{"compound": "Mn4ZnSe2Te3", "space_group": "I-4m2", "method": "r2SCAN", "volumetric mass density [g/cm³]": 4.745, "mean distance to the closest neighbouring atom [Å]": 2.620, "lattice parameter along the a axis [Å]": 4.345, "lattice parameter c [Å]": 30.62, "average of the 4 shortest interatomic distances from the Zn site [Å]": 2.654}
{"compound": "PbHg2SiAs4", "space_group": "I-42m", "method": "r2SCAN", "volumetric mass density [g/cm³]": 7.161, "mean distance to the closest neighbouring atom [Å]": 2.495, "lattice parameter along the a axis [Å]": 5.990, "lattice parameter c [Å]": 12.10, "average of the 4 shortest interatomic distances from the Pb site [Å]": 2.788}